Computed values

Compound & Space group & System & Functional & ⁶⁹Ga quadrupolar coupling constant C$_{Q}$ [MHz] & EFG asymmetry (V$_{xx}$ − V$_{yy}$)/V$_{zz}$ & net unpaired spin inside the atomic Voronoi polyhedron [electrons] & N$_{s}$↑ − N$_{s}$↓ in the atom's PAW sphere [electrons] & N$_{p}$↑ − N$_{p}$↓ in the atom's PAW sphere [electrons] & d-orbital spin population in the atom's PAW sphere [electrons] \\
\hline
wurtzite GaN & P63mc & F on N's site next to Fe on Ga's site, charge +1, spin 2, about Cs symmetry, nucleus: Ga with 4 N at 1.94 to 1.96 Å, 2.88 Å from the atom with the most spin, mean of 2 alike & DFT-HSE06 & 3.43 & 0.62 & 0.001 & 0.002 & 0.002 & 0.001 \\